DFT results

[GGA-PBE] InAl4P3As2 in #160: hole mass (harmonic mean over directions) = 0.299 m_e
[GGA-PBE] InGaAlP3 in #156: calculated smallest direct gap = 1.029 eV
[GGA-PBE] LiSbSe2 in R-3m: formation energy = -0.6 eV/atom
[HSE06@PBE] HfSnS4 in #164, +1.6% biaxial strain parallel to (0001): calculated band gap = 1.7 eV
[GGA-PBEsol] ScInN2 in #123, +0.75% strain applied along the [001] axis: volume = 12 Å³/atom
[GGA-PBEsol] NbMoSe3S in #156, -1.5% biaxial strain parallel to (0001): density of states at the Fermi level = 0.503 states/eV per atom
[AM05] zinc-blende TiC: calculated band gap = 0.4 eV
[vdW-DF-cx] ZrO2 in #137, +1% biaxial strain parallel to (001): calculated smallest direct gap = 3.823 eV [lab value: ZrO2 (tetragonal, P42/nmc): smallest direct gap 5.87 eV (film, nanostructure, 5 nm layers in Al2O3 nanolaminate, Al2O3 absorption subtracted, optical transmission and reflection)]